## Ce3CmZr4O14 (space group R-3m)
r2SCAN+U results
energy above hull: 0.0 meV/atom
density: 6.74 g/cm³
net moment: 10 μB per formula unit

## YIrP (space group P213)
DFT (r2SCAN) results
mean Bader charge (Y): 1.78 e
mean Bader charge (Ir): -1.14 e
mean Bader charge (P): -0.63 e

## SrLaSn (space group P63/mmc)
DFT (r2SCAN) results
states at the Fermi level per eV per atom of its element (Sr 4d): 0.67
states at the Fermi level per eV per atom of its element (La 5d): 1.13
states at the Fermi level per eV per atom of its element (La 4f): 0.12
states at the Fermi level per eV per atom of its element (Sn 5s): 0.021
states at the Fermi level per eV per atom of its element (Sn 5p): 0.17

## Na2PdP (space group Cmcm)
DFT (r2SCAN) results
mean Bader basin volume (Na): 9.9 Å³
mean Bader basin volume (Pd): 27.7 Å³
mean Bader basin volume (P): 33.6 Å³

## CsAmW2O8 (space group C2/c)
DFT (r2SCAN) results
site moments (Am): 5.43 μB

## Co2Rh3 (space group C2/m)
DFT (r2SCAN) results
mean Bader charge (Co): 0.33 e
mean Bader charge (Rh): -0.22 e

## C8H4N8 (space group P21)
r2SCAN+rVV10 results
nearest neighbours (C–H): 1.08 Å
nearest neighbours (N–N): 1.12 Å
nearest neighbours (C–N): 1.31 Å
nearest neighbours (C–C): 1.38 Å

## Pb2BiVO6 (space group P21/c)
r2SCAN+rVV10 results
nearest neighbours (V–O): 1.69 Å
nearest neighbours (Bi–O): 2.17 Å
nearest neighbours (Pb–O): 2.23 Å